* ZnSc₃N₂ [P6₃/mmc, hexagonal]: DFT-r2SCAN daylight through a 10 nm film 55 %, width of hyperbolic range 0.00 eV, mean interband ε2 from 800 to 2500 nm 23